Pd4La2MgLi3 (C222) was studied in r2SCAN (remark: doubtful), where its mixing energy relative to Mg2LaPd2 and Li2LaPd2 in the I4/mmm structure equals -10.79 meV per atom.